Calculated properties

IrPtCo6Ni2 in Pm, No. 6 / PBEsol / ΔH_mix relative to IrCo3Ni (R3m) and PtCo3Ni (R3m): 5.809 meV/atom / Poisson's ratio from the Hill-averaged bulk and shear moduli: 0.287 / longitudinal wave speed cL in a polycrystal: 5.820 km s⁻¹ / S-wave velocity of the polycrystalline material: 3.183 km s⁻¹ / ΘD (elastic): 467.4 K